formula & system & method & remark & result \\
\hline
the reaction Al(N(CH3)2)3Cl* → Al(N(CH3)2)2Cl* + N(CH3)2* on Al-terminated Al3Ti(110) & - & harmonic transition-state theory on rev-vdW-DF2 & this method missed its lab check on barriers & log10 of the forward rate constant in s⁻¹ (200 °C) 8.8; log10 of the forward rate constant in s⁻¹ (300 °C) 9.6; log10 of the forward rate constant in s⁻¹ (400 °C) 10.1; log10 of the backward rate constant in s⁻¹ (300 °C, per site at unit coverages) 0.7 \\
step in which adsorbed Ir(CH$_2$CHCH$_2$)$_3$ and adsorbed O react to give adsorbed Ir(CH$_2$CHCH$_2$)$_2$ and adsorbed CH$_2$CH(CH$_2$)O on Ir(211) & - & harmonic transition-state theory on optB88-vdW//rev-vdW-DF2 & the same calculation in rev-vdW-DF2 missed its lab check on barriers; the path may rise further; a much lower path may exist; only an estimate, as no saddle converged; further bonds break past the saddle & log10 of the forward rate constant in s⁻¹ (200 °C, per site at unit coverages) -41.3; log10 of the forward rate constant in s⁻¹ (300 °C, per site at unit coverages) -31.4; log10 of the forward rate constant in s⁻¹ (400 °C, per site at unit coverages) -24.4; log10 of the backward rate constant in s⁻¹ (300 °C, per site at unit coverages) -31.7 \\
the reaction CH3C(CH2)C(CH3)CH3* → dmbd* + H* on Ru(10-11) & dmbd: 2,3-dimethylbutadiene & harmonic transition-state theory on r²SCAN+rVV10//rev-vdW-DF2 & the same calculation in rev-vdW-DF2 missed its lab check on barriers & log10 of the forward rate constant in s⁻¹ (200 °C) 12.3; log10 of the forward rate constant in s⁻¹ (300 °C) 12.3; log10 of the forward rate constant in s⁻¹ (400 °C) 12.3; log10 of the backward rate constant in s⁻¹ (300 °C, per site at unit coverages) 5.7 \\
MoO$_2$Cl$_2$* → MoOCl$_2$* + O* on the Si-terminated (10-11) surface of hexagonal MoSi$_2$ & - & harmonic transition-state theory on r²SCAN+rVV10//rev-vdW-DF2 & the same calculation in rev-vdW-DF2 missed its lab check on barriers; the barrier may be too low, as DFT didn't follow the whole path & log10 of the forward rate constant in s⁻¹ (200 °C) -0.9; log10 of the forward rate constant in s⁻¹ (300 °C) 1.5; log10 of the forward rate constant in s⁻¹ (400 °C) 3.2; log10 of the backward rate constant in s⁻¹ (300 °C, per site at unit coverages) -1.8; log10 of the reaction probability per collision from the gas (300 °C) 0.0 \\